Computed values

WHfO4 [Pmmm], Nb substituting for Hf (site 2 of 2), 1 in 6
functional: rSCAN
remark: doubtful: it includes the strain energy of another functional's geometry
substitution energy: 3.06 eV

alpha-CuInSe2, substitutional tin impurity at the indium site, 1 in 8
functional: PET-MAD-S 1.6 (machine-learned potential)
substitution energy: 1.21 eV

Cd3Zn3S5Te [P3m1], Cu substituting for Zn (site 1 of 3), 1 in 9
functional: r²SCAN
remark: doubtful: it includes the strain energy of another functional's geometry
substitution energy: 1.76 eV

MgSiO3 [#44], substitutional boron impurity at the silicon site (site 1 of 2), 1 in 6
functional: PBEsol
remark: doubtful: it includes the strain energy of another functional's geometry
substitution energy: 5.15 eV